Computed values

r2SCAN+rVV10//rev-vdW-DF2 predicts that the reaction MoO(OH)Br2* → MoO2Br2* + H* on Mo(110) (remark: this method puts whole depositions too far uphill) has a reaction energy (each species adsorbed separately) of -1.09 eV. r2SCAN+rVV10//rev-vdW-DF2 gives the reaction cyclo[C(CH2CH3)CH2CHCHCHCH]* → PhEt* + H* on Ru(0001) (PhEt: ethylbenzene) (remark: not checked against measurements) a reaction energy (each species adsorbed separately) of -0.73 eV.